crystal & space group & case & method & result \\
\hline
MgHg2Zn3Se6 & Pmm2 & - & r2SCAN meta-GGA & computed band gap 0.92 eV \\
ZrPo & P6$_3$/mmc, No. 194 & +1% uniaxial strain along [1-100] & PET-MAD-S 1.6 (machine-learned potential) & lowest optical phonon at the zone centre (negative if imaginary) 95.71 cm⁻¹ \\
Cu3Au-type InNi$_3$ & - & - & DFT-LDA & density of states within about 0.2 eV of the Fermi level 1.074 states/eV per atom; mean Fermi velocity 2.286 10⁵ m/s; spin polarisation near the Fermi level -41.70 %; largest spin moment on one atom 0.209 μB \\
PdCu2Al3 & P4/mmm & -1.6% biaxial strain in the (001) plane & HSE06 hybrid DFT & computed band gap 0.00 eV \\